Calculated properties

AsH3 adsorbed on Ru(0001), with a quarter layer of O in hcp hollows (2×2) (coverage 0.99 per nm², intact) was studied in vdW-DF2 (remark: at best metastable, as a reacted form is lower in r2SCAN+rVV10), where its minimum As-Ru distance between adsorbate As and surface Ru equals 2.58 Å.